Computed values

According to r2SCAN+rVV10, Cl6KLiSn2 in P1, #1 has a Bader partial charge averaged over K sites of 0.87 e, a Bader partial charge averaged over Li sites of 0.91 e, a Bader partial charge averaged over Sn sites of 1.29 e and a Bader partial charge averaged over Cl sites of -0.73 e.
According to r2SCAN+rVV10, AgI4 in P1, #1 has a Bader partial charge averaged over Ag sites of 0.35 e and a Bader partial charge averaged over I sites of -0.09 e.
According to r2SCAN, Ho3O3Sb in C2/m, #12 has a Bader partial charge averaged over Ho sites of 2.02 e, a Bader partial charge averaged over Sb sites of -1.71 e and a Bader partial charge averaged over O sites of -1.45 e.
According to r2SCAN, GeRu5Si2Zr2 in P4/mbm, #127 has a Bader partial charge averaged over Zr sites of 1.69 e, a Bader partial charge averaged over Ru sites of -0.96 e, a Bader partial charge averaged over Ge sites of 0.15 e and a Bader partial charge averaged over Si sites of 0.63 e.